wurtzite AlN (P63mc), Be on Al's site next to a vacancy of N, net spin 0 μB at charge +2 and 1 μB at charge +1; DD-r²SCAN; E(2+/1+) - E_VBM 2.05 eV; E_CBM - E(2+/1+) 4.60 eV
Bi3 Sb1 Te6 (No. 166), F substituting for Te, an ordered alloy, on the 3a site with 6 Bi neighbours at a mean 3.26 Å; DD-RSH-CAM (remark: spin-orbit coupling matters here, and is left out; a charge may not be stable; this method missed its lab check); E(1+/1−) - E_VBM 0.48 eV; E_CBM - E(1+/1−) 0.08 eV
corundum (Al2O3), Au substituting for Al, net spin 1 μB at charge +1 and 2 μB at charge 0; HSE; E(1+/0) - E_VBM 2.49 eV; E_CBM - E(1+/0) 5.62 eV
cubic BAs, H interstitial, net spin 1 μB at charge 0 and 0 μB at charge -1, in a metastable form at charge 0; DD-r²SCAN; E(0/1−) - E_VBM 0.67 eV; E_CBM - E(0/1−) 1.21 eV
MgO (Fm-3m), Re on Mg's site, net spin 3 μB at charge +2 and 2 μB at charge +1; r²SCAN (remark: this method missed its lab check); E(2+/1+) - E_VBM 2.92 eV; E_CBM - E(2+/1+) 2.77 eV
beta-Si3N4 (No. 176), Ge substituting for Si next to C substituting for N, in its lowest form at each charge; DD-r²SCAN (remark: not checked against measurements); E(1+/0) - E_VBM 1.51 eV; pressure derivative of the (+1/0) level position above the valence-band maximum 18 meV/GPa; d[EC − ε(+1/0)]/dP -4 meV/GPa
galena (PbS) (Fm-3m), interstitial As; HSE (remark: a lower state may be missing; the guest may have taken a host atom's site; spin-orbit coupling matters here, and is left out; this method missed its lab check); E(3+/1+) - E_VBM 0.36 eV; E_CBM - E(3+/1+) 0.45 eV
hexagonal La2O3 (P-3m1), Ni on La's site, net spin 6 μB at charge +3 and 5 μB at charge +2; HSE (remark: the same atoms are lower as another defect; the spin is unsure; the host itself traps this carrier about as well); E(3+/2+) - E_VBM 0.50 eV; E_CBM - E(3+/2+) 4.74 eV
ordered Hf0.5Zr0.5O2 (No. 65), Cu substituting for Zr; HSE (remark: less sure for a partly filled d or f shell; the host's gap may be too narrow; this method missed its lab check); E(2+/0) - E_VBM 0.66 eV; E_CBM - E(2+/0) 4.70 eV; E(0/1−) - E_VBM 0.66 eV; E_CBM - E(0/1−) 4.70 eV; E(1−/2−) - E_VBM 1.43 eV; E_CBM - E(1−/2−) 3.92 eV
B4 C1 (No. 8), Au interstitial; G0W0@r²SCAN + r²SCAN relaxation energies (remark: a lower state may be missing; spin-orbit coupling matters here, and is left out; less sure for a partly filled d or f shell; a charge may not be stable; an unsure finite-size correction; the host's gap may be too narrow; not converged with the cell's size; not checked against measurements); E(2+/1+) - E_VBM -0.15 eV
zircon-type ZrSiO4, Na substituting for Si; G0W0@r²SCAN + r²SCAN relaxation energies (remark: the host's gap may be too narrow; the carriers probably lie mostly on the host's atoms; not converged with the cell's size; not checked against measurements); E(2+/1+) - E_VBM 1.11 eV; E(1+/0) - E_VBM 2.21 eV
indium phosphide (InP), Cu substituting for In; DD-RSH-CAM (remark: less sure for a partly filled d or f shell; a charge may not be stable; this method missed its lab check); E(1−/2−) - E_VBM 1.17 eV; E_CBM - E(1−/2−) 0.28 eV
4H-SiC (P63mc), B on C's site next to Mg on Si's site, on the hexagonal site of Si and the quasi-cubic site of C, net spin 1 μB at charge 0 and 0 μB at charge -1; HISS (remark: one charge is never the lowest (negative U); this method missed its lab check); E(0/1−) - E_VBM 0.87 eV; E_CBM - E(0/1−) 2.81 eV
diamond (C), substitutional Ti impurity, net spin 1 μB at charge +1 and 0 μB at charge 0; DD-r²SCAN; E(1+/0) - E_VBM 0.18 eV; E_CBM - E(1+/0) 5.40 eV
Ge, substitutional N impurity next to a substitutional C impurity, net spin 0 μB at charge -1 and 1 μB at charge -2, in a metastable form at charge -1; r²SCAN (remark: it has rearranged away from the named sites; one charge is never the lowest (negative U); depends on the cell's size; this method missed its lab check); E(1−/2−) - E_VBM 0.27 eV; E_CBM - E(1−/2−) 0.18 eV
cassiterite (SnO2), Zn substituting for Sn next to Ta substituting for Sn, in its lowest form at each charge; DD-r²SCAN (remark: not checked against measurements); E(1+/0) - E_VBM 1.10 eV; pressure derivative of the (+1/0) level position above the valence-band maximum -5 meV/GPa; d[EC − ε(+1/0)]/dP 58 meV/GPa
aluminum antimonide (AlSb), B interstitial; G0W0@r²SCAN + r²SCAN+rVV10 relaxation energies (remark: a charge may not be stable; a lower state may be missing; spin-orbit coupling matters here, and is left out; not converged with the cell's size; not checked against measurements); E(1−/2−) - E_VBM 1.77 eV
cubic Y2O3 (No. 206), Zn substituting for Y, on the Y site with 6 O neighbours at a mean 2.28 Å, net spin 2 μB at charge +1 and 1 μB at charge 0; HSE (remark: the same atoms are lower as another defect); E(1+/0) - E_VBM 0.82 eV; E_CBM - E(1+/0) 4.84 eV
ordered AlSb0.75As0.25 (No. 215), Ni substituting for Al, an ordered alloy; HSE (remark: spin-orbit coupling matters here, and is left out; less sure for a partly filled d or f shell; a charge may not be stable; this method missed its lab check); E(1−/2−) - E_VBM 1.33 eV; E_CBM - E(1−/2−) 0.09 eV
gallium nitride (GaN), H interstitial next to Mn substituting for Ga, in its lowest form at each charge; DD-r²SCAN (remark: the pair may not be bound; not checked against measurements); E(2+/1+) - E_VBM 0.39 eV; pressure derivative of the (+2/+1) level position above the valence-band maximum -1 meV/GPa; d[EC − ε(+2/+1)]/dP 38 meV/GPa
wurtzite ZnO (P63mc), Pb on Zn's site, net spin 0 μB at charge +2 and 1 μB at charge +1; DD-r²SCAN; E(2+/1+) - E_VBM 1.46 eV; E_CBM - E(2+/1+) 1.89 eV
monoclinic HfO2, Ti substituting for Hf next to Mg substituting for Hf, in its lowest form at each charge; HSE (remark: its two charges lie on unlike sites or axes; not checked against measurements); E(0/2−) - E_VBM 1.38 eV; pressure derivative of the (0/-2) level position above the valence-band maximum 8 meV/GPa; d[EC − ε(0/-2)]/dP -8 meV/GPa
bixbyite In2O3 (No. 206), F interstitial, net spin 1 μB at charge 0 and 0 μB at charge -1; HSE; E(0/1−) - E_VBM 0.99 eV; E_CBM - E(0/1−) 1.61 eV
anatase TiO2 (No. 141), vanadium substituting for Ti, net spin 0 μB at charge +1 and 1 μB at charge 0; HSE; E(1+/0) - E_VBM 2.07 eV; E_CBM - E(1+/0) 1.61 eV